First-principles data

| Crystal | System | Method | Remark | Log10 of the rate of crossing the barrier in s⁻¹ (from the gas at 1 Torr, per free site, 25 °C) | Log10 of the rate of crossing the barrier in s⁻¹ (from the gas at 1 Torr, per free site, 250 °C) | Log10 of the rate of crossing the barrier in s⁻¹ (from the gas at 1 Torr, per free site, 600 °C) | Log10 of the rate constant of crossing the barrier in s⁻¹ (from the adsorbed state, 25 °C) | Log10 of the rate constant of crossing the barrier in s⁻¹ (from the adsorbed state, 250 °C) | Log10 of the rate constant of crossing the barrier in s⁻¹ (from the adsorbed state, 600 °C) |
|---|---|---|---|---|---|---|---|---|---|
| α-cristobalite SiO$_{2}$(101) surface with a coverage of 4.9 Cl/nm² | etch step (*O)3SiCl + Cl2(g) → (*O)2SiCl2 + *OCl (Cl2 breaking the Si-O back bond), 1.63 nm² cell | transition-state theory on rev-vdW-DF2//r²SCAN+rVV10 | r2SCAN+rVV10 missed its lab check on barriers; a lower path may exist | -41.2 | -22.8 | -12.8 | -35.3 | -15.4 | -4.8 |